Tl$_3$SbS$_3$ (R3m); r²SCAN+rVV10; crystal density 7.13 g/cc; cohesive energy of the solid 3.15 eV per atom